Ag2CdSnTe2Se2 [Fmm2] by GW (G₀W₀@HSE06) → calculated bandgap energy 0.71 eV
hexagonal Sc₂Se₃O₉ [No. 176], Gd-for-Sc substitution, at the chemical potential limit most favorable to the defect by r2SCAN with HSE06 band edges → formation energy (charge 0, Fermi level at VBM) 0.54 eV
MgNi4Ag [F-43m] by DFT-r2SCAN → TC 195 K
monoclinic AsSe₂ [No. 12] by r2SCAN + SOC (remark: The undoped crystal's own electrons and holes change the coefficient by 10 μV/K or more up to 10¹⁹ per cm³ at 900 K, and the second set's often at heavier doping and lower temperature too. Those values hang on the gap, and on giving electrons and holes the same relaxation time. r2SCAN usually makes a gap too narrow. HSE06 gives these bands a gap of 1.06 eV) → undoped Seebeck coefficient along the best-conducting direction at 600 K 68 uV/K, undoped Seebeck coefficient along the best-conducting direction at 900 K 38 uV/K
monoclinic NiCo [No. 12] by DFT-r2SCAN → C66 51.5 GPa, C35 -9.0 GPa
fcc Pb(110) on top of hexagonal SrTa₄O₁₁(10-12) by r2SCAN+rVV10 (remark: this method failed a lab check: work of separation) → separation work 0.55 J m⁻²
orthorhombic FeGe [No. 62] by r2SCAN + SOC → orbital moment μL of Fe for b-axis magnetisation 0.073 μB, iron orbital moment m_orb for S ∥ c 0.065 μB
monoclinic NiCrB [No. 12] by DFT-r2SCAN (remark: The state that began with all its spins parallel has lost its moments, and lies 127 meV per spin above this order in r2SCAN, which is far less than parallel spins do in the model. So its spins don't follow the model, and none of these values can be relied on) → lowest magnon velocity 34 km/s
tetragonal NbLaO₄ [No. 88], O interstitial, at the chemical potential limit most favorable to the defect by r2SCAN with HSE06 band edges → formation energy (charge +2, Fermi level at VBM) 0.49 eV
tetragonal AuPd₉Zr₂ [No. 123] by DFT-r2SCAN → Vzz at the Au nucleus 4.11 ×10²¹ V/m², η of the EFG at Au 0.00, magnitude of CQ(Au) 54.4 MHz, position of the highest-frequency peak in the gold NQR spectrum 27.2 MHz
monoclinic Bi₂AuPtSr [No. 11], 197Au nuclear gamma resonance (NGR) spectrum by r2SCAN+rVV10 → Au Mössbauer ΔEQ 0.53 mm/s, Vzz at the Au nucleus 4.78 ×10²¹ V/m², η of the EFG at Au 0.55
YMg5Au2 [Immm] by DFT-r2SCAN → Vzz at the Au nucleus 14.5 ×10²¹ V/m², η of the EFG at Au 0.08, magnitude of CQ(Au) 192 MHz, position of the highest-frequency peak in the gold NQR spectrum 96.2 MHz